Simulation summary

[HSE12s+SOC] MgAg2Cu intermetallic, thin film exposing the (100) face, approximately 10 Å in thickness, {110}-oriented in the parent tetragonal frame, palladium in place of the outermost silver (remark: doubtful): density of states within about 0.2 eV of the Fermi energy = 0.226 states/eV per atom
[vdW-DF3-opt1] zirconium molybdenum carbide Zr2Mo2C3 (R3m), (11-20) facet, 7.9 Å thin film: density of states within about 0.2 eV of the Fermi energy = 0.678 states/eV per atom
[r2SCAN+rVV10+SOC] Pb2CdSe2Te (Immm): density of states within about 0.2 eV of the Fermi energy = 0.026 states/eV per atom
[rev-vdW-DF2] yttrium platinum silicide Y2PtSi (Amm2): density of states within about 0.2 eV of the Fermi energy = 0.651 states/eV per atom, average Fermi velocity = 3.075 10⁵ m/s
[r²SCAN] Sr2Ca intermetallic (I4/mmm), (110) facet, 8.7 Å thin film: density of states within about 0.2 eV of the Fermi energy = 1.214 states/eV per atom
[GGA-PBEsol] Ta2RuPt (C2/m), (001) surface, 14.5 Å film: density of states within about 0.2 eV of the Fermi energy = 0.855 states/eV per atom
[HSE] Ni3AgAl4 intermetallic (P4/mmm), (110) facet, 8.1 Å thin film (remark: doubtful): density of states within about 0.2 eV of the Fermi energy = 0.387 states/eV per atom
[r²SCAN] Mn2Zr2CGe2 (I4/mmm), (100) facet, 5.7 Å thin film: density of states within about 0.2 eV of the Fermi energy = 0.741 states/eV per atom, spin polarization near the Fermi level = -6.59 %, largest atomic spin magnetic moment = 3.719 Bohr magnetons